Computed values

- Li9CrN5 in #2: r2SCAN electron effective mass 6.50 mₑ
- LiSrP3O9 in P-1: r2SCAN mean Bader atomic volume of lithium 3.4 Å^3, mean Bader atomic volume of strontium 16.4 Å^3, mean Bader atomic volume of phosphorus 2.9 Å^3, mean Bader atomic volume of oxygen 16.3 Å^3
- RbSb2F7 in P21/c: r²SCAN+rVV10 bulk modulus B 24 GPa
- Co3Mn3Sn2O16 in #8: r²SCAN+U shifted to the HSE06 gap theoretical absorption threshold measured from the band-gap energy 0.04 eV, optical absorption edge at 10 μm⁻¹ (direct transitions only) 2.94 eV, α_direct at λ = 589 nm 0.00 per μm, ideal solar cell efficiency for a 0.5 μm thick absorber with direct absorption only 8.0 %
- NaCoInF6 in #163: r²SCAN+U theoretical VBM–CBM gap 3.5 eV
- TlSn2Cl5 in #140: r²SCAN+rVV10 average Bader charge of Tl 0.78 e, average Bader charge of Sn 1.32 e, average Bader charge of Cl -0.69 e
- NaTbSeS in R3m: r2SCAN (remark: 4f levels left out) energy above hull (E_hull) 5 meV/atom, density 5.02 g/cc
- Nb6PtCu in #200: r2SCAN lightness in the CIE L*a*b* color space 84, redness (a*) 2, CIE b* -3, C* (CIELAB color) 3
- BaZnMnF7 in #14: r²SCAN+U width of the fully spin-polarized energy window below the VBM 0.99 eV, energy of the other spin channel's band edge above the conduction band minimum 2.17 eV
- HfNb4Sb4 in #87: r2SCAN Sb 5p orbital occupancy per atom 3.3, band center ε_5p − EF of occupied Sb states -3.09 eV
- Cs2RbRhF6 in Fm-3m: r2SCAN average Bader charge of Cs 0.93 e, average Bader charge of Rb 0.90 e, average Bader charge of Rh 1.65 e, average Bader charge of F -0.73 e
- wurtzite MgSe in P63mc: r²SCAN+rVV10 shifted to the HSE06 gap optical absorption edge at 1 μm⁻¹ (direct transitions only) 3.75 eV, theoretical absorption threshold measured from the band-gap energy 0.06 eV, optical absorption edge at 10 μm⁻¹ (direct transitions only) 4.87 eV, α_direct at λ = 589 nm 0.00 per μm, ideal solar cell efficiency for a 0.5 μm thick absorber with direct absorption only 0.4 %